The (10-10) surface of In5GaP6 (P31m) (18.7 Å film) was studied in DFT (PBE), where its VBM depth below vacuum equals 5.12 eV.
Within DFT (LDA), a Cu2Sb-type manganese aluminum germanide(100) slab (P4/nmm) (5.8 Å thick film) is found to have a magnetic moment per atom of 0.85 μB per atom.
Within DFT (PBE), a NiHI(11-20) slab (P63/mmc) (6.6 Å thick film) is found to have a surface energy of 0.21 J/m^2.
Within LAK, Fe3Co5 (Amm2) is found to have a magnetic moment per atom of 2.14 μB per atom.
Within DFT (PBEsol), a neutral Al-on-In antisite defect in InAlN2 (I-42d) (supercell size: 32 atoms) is found to have a mean outward relaxation of the nearest neighbours around the defect of -0.191 Å and a maximum host-atom displacement Δr_max of 0.193 Å.
O replacing N (next to 4 Ta and 2 W) in Ta3VW2N6 (Pmm2) (16.7% O-doped) was studied in DFT (PBEsol), where its electronic DOS in a window of about ±0.4 eV centered on the Fermi energy equals 0.471 states/eV per atom.
Within rev-vdW-DF2, a freestanding sheet of GeTe (germanium telluride) (Ibam) (1L) is found to have a mean NN distance of 2.767 Å, an out-of-plane distance between the outermost atoms of 3.517 Å, a lattice constant a of 4.010 Å and a b lattice parameter of 10.42 Å.
Within DFT (PBEsol), a neutral Ru vacancy in ScRuB (P31m) (27-atom cell) is found to have an electronic DOS in a window of about ±0.4 eV centered on the Fermi energy of 0.592 states/eV per atom.